Formula	Symmetry	System	Theory	Remark	Result
non-crystalline In–Ga–Zn oxide with [In]:[Ga]:[Zn] = 2:3:1	-	O atom (bonded to 1 In and 2 Ga; 3.29 Å from the defect) at an O vacancy holding two H (charge +2; as one H on metal and a hydroxyl; the missing O was bonded to 1 In and 2 Ga; nearest metals Ga at 1.8 Å, In at 2.2 Å, Ga at 2.5 Å, Ga at 3.4 Å and Ga at 3.8 Å)	LAK on r2SCAN geometries	such values missed their lab check; a learned potential made the glass	¹⁷O quadrupole coupling constant (C_Q) 4.63 MHz
zircon-type HfSiO4	-	La on the Hf site (LaHf), charge +1, spin 1, about C1 symmetry, nucleus: Hf with 8 O at 2.04 to 2.29 Å, 2.08 Å from the atom with the most spin, mean of 2 alike	r2SCAN on HSE06 geometries	the defect's images may have set the spin's place	Voronoi atomic spin population ρ -0.011 electrons
low-cristobalite SiO2 (101) facet carrying trimethylsilyloxy groups at 2.4/nm² and OH at 2.4/nm²	-	P atom (in a molecule with no bond to the surface; bonded to 3 O and C) of intact adsorbed BuPO3H2, coverage = 0.61/nm2	r2SCAN+rVV10	one of several forms of this termination	smallest bond length d(P–O) 1.49 Å; longest P-O bond distance 1.58 Å; P–C bond length 1.79 Å; height above the topmost non-hydrogen atom of the adsorbate-free surface -0.9 Å
non-crystalline In–Ga–Zn oxide with [In]:[Ga]:[Zn] = 1:4:1	-	Ga atom (bonded to 4 O; 3.92 Å from the defect) at an O vacancy holding one H (charge +1; as H on metal; the missing O was bonded to 2 Ga and 1 Zn; nearest metals Zn at 1.6 Å, Ga at 1.7 Å, Ga at 3.1 Å, Ga at 3.1 Å and Ga at 3.3 Å)	HSE06 on r2SCAN geometries	such values missed their lab check; a learned potential made the glass	⁷¹Ga QCC (C_Q) -20.5 MHz
gas-phase silylation Cu(iPr-amd) + SiH2Cl2 → Cu(SiHCl2) + HiPr-amd	-	HiPr-amd: N,N'-diisopropylacetamidine, iPr-amd: N,N'-diisopropylacetamidinate	r2SCAN-D4//ωB97X-D3(BJ)	not checked against measurements; the saddle lies below the separated products	activation enthalpy at 298 K relative to the separated reactants on the singlet surface -62.7 kJ mol⁻¹
SiHCl3 on the Si-terminated IrSi(011) surface (axes b < a < c) with a precoverage of 7.6 Si per nm²	-	A = 1.57 nm²	rev-vdW-DF2	-	Bader charge on the adsorbate (net) -0.06 e; work function shift upon adsorption 0.09 eV; highest adsorbate normal-mode frequency (harmonic approximation) 2184 cm^-1
gallium zinc oxide (amorphous, 2 Ga per 1 Zn)	-	O atom (bonded to 3 Ga at 1.84 to 1.93 Å) (the higher in coupling of 2 such), no defects, quench #5	r2SCAN meta-GGA	such values missed their lab check; a learned potential made the glass	¹⁷O quadrupole coupling constant (C_Q) 5.81 MHz; quadrupole asymmetry parameter η 0.40
c-Si	-	C-Te pair (CSi–TeSi), charge +1, spin 1/2, about C3v symmetry, nucleus: Si with 4 Si at 2.34 to 2.41 Å, 3.76 Å from the atom with the most spin, mean of 6 alike	PBEsol on HSE06 geometries	sensitive to the k-mesh; the isotropic part lacks core polarization	²⁹Si a_iso -5.67 MHz; axial spin-dipolar term b of the ²⁹Si A-tensor (A∥ = a_iso + 2b) -1.01 MHz
reactant complex of the gas-phase ligand exchange Co(acac)2 + SiH2I2 → Co(acac)I + SiH2IOC(CH3)(CHC(CH3)(O))	-	quartet; acac: acetylacetonate	PW6B95-D3(BJ)//ωB97X-D3(BJ)	not checked against measurements	ΔH(298 K) relative to separated reactants -30.3 kJ mol⁻¹
polar orthorhombic (Pca21) HfO2 with N on 3.12% of the anion sites and compensating vacancies on 1.56% of the O sites	-	(111) film at -2% biaxial strain, Hf32O61N2 cell, uniform polarization reversal with oxygen crossing the cation planes, through Pbcm	r2SCAN+rVV10	-	V/N_cation at the transition state 32.07 Å³; computed E_gap (at the transition state) 3.2 eV
cubic ZnS	-	P on the S site (PS), total spin moment of 1 μB in the 0 charge state and 0 μB in the -1 charge state	HSE06 hybrid DFT	from an extrapolated curve; such barriers missed their lab check, and real ones can be far lower	classical barrier for hole capture at charge state -1 (configuration-coordinate diagram) 0.22 eV
bulk ZnF2	P42/mnm	etch reaction ZnF2(s) + NMe3(g) → ZnF2(NMe3)(g)	rev-vdW-DF2//r2SCAN+rVV10	only r2SCAN+rVV10 has a lab check's verdict	overall reaction energy per removed atom 1.21 eV
cubic La2O3	Ia-3, cubic	Na at an interstitial site (Na_{i})	HSE06 hybrid DFT	-	nearest-neighbour Na–O distance, charge state 0 2.37 Å
non-crystalline In–Ga–Zn oxide with [In]:[Ga]:[Zn] = 3:2:1	-	Zn atom (bonded to 5 O; to 4 O without the defect; 2.76 Å from the defect) at interstitial H (charge +1; as a hydroxyl; nearest metals Zn at 2.4 Å, In at 2.6 Å, Zn at 2.8 Å, Ga at 3.2 Å and Ga at 3.4 Å)	LAK on r2SCAN geometries	such values missed their lab check; a learned potential made the glass; the sign means little, as η is near 1	⁶⁷Zn quadrupolar coupling constant C_Q 18.9 MHz
Rh	Fm-3m, cubic	decohesion at a (111) layer of selenium atoms substituting for rhodium, selenium sheet concentration 4.0/nm², equivalent to 1 in every 4 primitive planar cells, neutral supercell, split at an interlayer distance of 2.19 Å	RPBE on rescaled r2SCAN geometries	not checked against measurements; may be of another magnetic state	energy per unit cross-sectional area to cleave into two relaxed surfaces 2.49 J/m²
bare Ga2O3(010) in its β phase	-	ordered monolayer of the sulfonic acid C10H5F17O3S (R-SO3H → RSO3* + H*, R = 1H,1H,2H,2H-perfluorodecyl, H* on a surface anion), 1.46 molecules/nm², 1 per cell	rev-vdW-DF2	this kind of calculation missed its lab check; such tilts were far too large	tail tilt angle θ from the surface normal 71 degrees
gas-phase formation of Mo(NH2NH)Br3 and HBr from MoBr4 and N2H4 by protonolysis	-	-	transition-state theory with Eckart tunneling on PW6B95-D3(BJ)//ωB97X-D3(BJ)	the same calculation in ωB97M-V missed its lab check on rates; overstated, as the saddle lies below the reactants	base-10 logarithm of the limiting high-pressure rate constant k∞ in cm³ molecule⁻¹ s⁻¹ at 100 °C -13.4; base-10 logarithm of the limiting high-pressure rate constant k∞ in cm³ molecule⁻¹ s⁻¹ at 200 °C -13.5; base-10 logarithm of the limiting high-pressure rate constant k∞ in cm³ molecule⁻¹ s⁻¹ at 300 °C -13.5; base-10 logarithm of the limiting high-pressure rate constant k∞ in cm³ molecule⁻¹ s⁻¹ at 400 °C -13.4
solution-phase reaction H2O + Ga(OH)2(NHGaF(OH)(H2O))(H2O) → Ga(OH)2(NH2)(H2O) + GaF(OH)2(H2O) (H2O solvent)	-	pure water as a continuum only, non-dissociated solutes at 1 mol/L	DLPNO-CCSD(T)/CBS//B3LYP-D4 plus ωB97M-V/SMD solvation	checked against only a few measurements	Gibbs free energy change for the reaction at 25 °C -6.9 kJ mol⁻¹
the gas-phase ion-pair formation e⁻ + GaMe(NHtBu) → GaMe⁺ + NHtBu⁻ + e⁻	-	-	CCSD(T)//ωB97X-D3(BJ)	not checked against measurements	thermochemical threshold Eth(0 K) 8.98 eV
2H-WSe2	P63/mmc, hexagonal	N-O pair (NSe–OSe), 2H polytype, at the measured lattice, charge -1, C3v symmetry, local vibrational mode: the highest of 5, shared by the defect's N and O	RPBE	-	harmonic vibrational wavenumber 677 cm^-1
wurtzite GaN	-	Ca-Mg pair (CaGa–MgGa), charge 0, spin 1, about C1 symmetry, nucleus: Ga with 4 N at 1.93 to 1.95 Å, 5.38 Å from the atom with the most spin	DD-PBE0 on HSE06 geometries	the isotropic part lacks core polarization	A_iso(⁶⁹Ga) -47.6 MHz; Ga-69 dipolar hyperfine constant A_dip (A∥ = A_iso + 2A_dip) 1.12 MHz
indium zinc oxide (amorphous, 5 In per 1 Zn)	-	In atom (with a share of the trapped electrons; neighbours O at 2.17, 2.25, 2.30, 2.32 and 2.45 Å; nearest metal Zn at 2.79 Å; 3.53 Å from the defect) at interstitial H (charge -1; as a hydroxyl; nearest metals Zn at 2.4 Å, In at 2.6 Å, In at 2.6 Å, In at 2.7 Å and In at 2.9 Å)	r2SCAN meta-GGA	such values missed their lab check, which had only other elements; a learned potential made the glass; metals trap two of the electrons, and in HSE06 such forms are almost never as stable as charge +1; includes a lasting rearrangement of the glass	indium-115 quadrupolar coupling C_Q -301 MHz; quadrupole asymmetry parameter η 0.05
the reaction Al(N(CH3)2)F2* → Al(N(CH3)2)F* + F* on Al-terminated NiAl(100)	-	-	harmonic transition-state theory on optB88-vdW//rev-vdW-DF2	the same calculation in rev-vdW-DF2 missed its lab check on barriers	log₁₀ of the forward rate constant kf (s⁻¹) at 200 °C 8.1; log₁₀ of the forward rate constant kf (s⁻¹) at 300 °C 8.9; log₁₀ of the forward rate constant kf (s⁻¹) at 400 °C 9.6; base-10 logarithm of the per-site reverse rate constant in s⁻¹ at 300 °C and unit coverages 8.9; log10 of the reactive sticking coefficient at 300 °C 0.0
gaseous OsOF3	-	name: trifluorooxoosmium	binary-encounter-Bethe (BEB) theory on G0W0 levels//ωB97X-D3(BJ)	not checked against measurements	kiz (Maxwellian, Te = 2 eV) 6.3e-17 m³/s; kiz (Maxwellian, Te = 3 eV) 7.4e-16 m³/s; kiz (Maxwellian, Te = 5 eV) 6.7e-15 m³/s; kiz (Maxwellian, Te = 10 eV) 4.6e-14 m³/s
clean ZrN(100) surface	-	ordered monolayer of the thiol C4H10S (R-SH → RS* + ½ H2, R = butyl), 4.77 molecules/nm², 1 per cell	BEEF-vdW on rev-vdW-DF2 geometries	this kind of calculation missed its lab check; such changes were mostly too negative	work function shift ΔΦ on coating 0.97 eV
hydroxylated monoclinic ZrO2 (-111) facet with 4.5 μ-OH groups per nm²	-	I atom (bonded to Si) of intact adsorbed SiH2I2, coverage = 0.75/nm2	r2SCAN ΔSCF on r2SCAN+rVV10 geometries	not checked against measurements; at best metastable, as a reacted form is lower; a bond of the surface opens	ΔBE(I 3d5/2) vs. I bonded to Si in SiH2I2(g) -3.37 eV; initial-state component of the I 3d5/2 binding energy shift with respect to I bound to Si in gaseous SiH2I2 -2.09 eV; final-state relaxation contribution to the I 3d5/2 chemical shift from iodine bonded to silicon in the free SiH2I2 molecule -1.28 eV
CoCl2* dissociation to CoCl* and Cl* on the Co/Si-terminated CoSi(100) surface at a preadsorbed Co coverage of 20.5 nm⁻²	-	A = 1.17 nm²	rev-vdW-DF2	this method missed its lab check on clean surfaces' barriers	Ea,rev (from separately adsorbed products) 0.11 eV; energy of the activated complex relative to the reactant in the gas phase -4.34 eV; transition-state energy relative to that on the clean surface, both referenced to the gas phase -1.01 eV
zinc-blende GaAs	-	Pd on the Ga site (PdGa), minimum-energy configuration at every charge state	r2SCAN meta-GGA	the spin is unsure	ε(0/-) − Ev 0.51 eV; ∂(ε(0/-1) − E_VBM)/∂P 0 meV/GPa; shift per unit pressure of the (0/-1) trap depth measured from the conduction band edge, EC − ET 111 meV/GPa
the aqueous half-reaction [Ru(NH3)4(H2O)2]⁴⁺ + e⁻ ⇌ [Ru(NH3)4(H2O)2]³⁺	-	-	ωB97M-V/SMD//B3LYP-D4 with 12 explicit outer waters	the method's mean absolute error on like measurements is 0.19 V; a species often fell apart among outer waters	E°_red (vs. SHE) 2.12 V
oxygen-vacancy–fluorine complex near the interface of an amorphous Al2O3 film on amorphous SiO2	-	d_int = 5.2 Å (in a-Al2O3, from interface #1)	HSE06 hybrid DFT	one site in one model; not checked against measurements	energy to release F to an interstitial site 5.1 Å into amorphous Al2O3, Fermi level at the CBM of amorphous Al2O3 -0.91 eV
Ga substituting for one Si atom at a depth of 4.5 Å in Mo/Si-terminated tetragonal MoSi2(110)	-	-	rev-vdW-DF2	-	height of Ga relative to the top atomic plane of the clean surface -4.54 Å; Ga off-centering distance 0.03 Å; d_min(Ga–Si) 2.61 Å; d_min(Ga–Mo) 2.65 Å; net Bader charge of Ga 0.10 e; maximal displacement magnitude among host atoms 0.07 Å
W(110), with half a layer of O in threefold hollows (2×1), after adsorbing 14.2 Cl per nm²	-	1.13 nm² cell	r2SCAN+rVV10	a rebuilt layer, which a real surface needn't reach; this method missed its lab check on level shifts	work function 5.75 eV; modification-induced work function change, ΔΦ 0.63 eV